DFT results

indium sesquitelluride, sheet, keeping the Sb<sub>2</sub>Te<sub>3</sub> lattice by GGA-PBE -> mean distance to the nearest neighbour 2.967 Å, height between the outermost atoms 7.032 Å, mean distance from the In site to its 6 nearest neighbours 3.055 Å
MgCd2ZnS4 [Pmmm] by SevenNet-0 (machine-learned potential) -> volume 19.2 Å³ per atom
ZnSnO<sub>2</sub> [Pm] by r2SCAN+rVV10 -> calculated band gap 0.97 eV
zinc-blende ZnS, uniaxial [111] strain of +0.75% by MACE-MPA-0 (machine-learned potential) -> energy relative to the unstrained cell 0.408 meV/atom, uniaxial stress, positive in tension 0.857 GPa
MnFe3 [Pm-3m] by MEAM (force field) -> longitudinal speed of sound in a polycrystal 5.397 km/s, transverse speed of sound in a polycrystal 2.445 km/s, elastic Debye temperature 359.4 K
PtPd<sub>3</sub>Ge<sub>2</sub>Si<sub>2</sub> [Pm], at 4 gigapascals by GGA-PBEsol -> density of states within about 0.2 eV of the Fermi level 0.234 states/eV per atom
TaNbC2 [P-6], -2% biaxial strain in the (10-10) plane by GGA-PBEsol -> density of states within about 0.4 eV of the Fermi level 0.589 states/eV per atom, energy relative to the unstrained cell 10.87 meV/atom, mean in-plane stress, positive in tension -5.006 GPa
Be<sub>5</sub>Sc [P6/mmm] by PW91 -> volume 10.4 Å³ per atom
Ir<sub>2</sub>PtNiSi<sub>4</sub> [Pm], biaxially strained by +2.4% in the (100) plane by GGA-PBE -> density of states within about 0.2 eV of the Fermi level 0.171 states/eV per atom
Mo<sub>3</sub>WSe<sub>8</sub> [Pmm2], biaxially strained by -1.5% in the (010) plane by GFN1-xTB (tight binding) (remark: doubtful) -> electron effective mass 0.77 electron masses
PbCdTe<sub>2</sub> [P-6m2] by LDA (remark: doubtful: it includes the strain energy of another functional's geometry) -> formation energy -0.06 eV per atom
Al<sub>4</sub>TeSe<sub>2</sub>S [P3m1] by PBE+D3(BJ) -> hole mass (harmonic mean over directions) 0.310 m_e, shear modulus (Hill average) 18.63 GPa, Young's modulus (Hill average) 46.43 GPa, elastic constant C11 90.25 GPa, elastic constant C12 23.62 GPa
Co<sub>4</sub>NiSi<sub>10</sub> [R-3m] by GGA-PBE -> lattice constant a 3.793 Å, lattice constant c 46.54 Å, density 4.943 g/cm³, mean distance to the nearest neighbour 2.305 Å, shortest distance from Si to its first shell of neighbours 2.282 Å, longest distance from Si to its first shell of neighbours 2.693 Å
Ag<sub>2</sub>CoBi [Fm-3m], keeping the Ag<sub>2</sub>CoSn lattice by GGA-PBE (remark: doubtful) -> density of states within about 0.2 eV of the Fermi level 1.172 states/eV per atom, mean Fermi velocity 2.098 10⁵ m/s, spin polarisation near the Fermi level -77.35 %
Mg<sub>3</sub>CdS<sub>4</sub> [P-43m], biaxially strained by -4.5% in the (111) plane by PBE0@PBE -> calculated band gap 4.35 eV
Sn2GeTe3 [P-3m1], +2% biaxial strain in the (0001) plane by MACE-MPA-0 (machine-learned potential) -> volume 31.2 Å³ per atom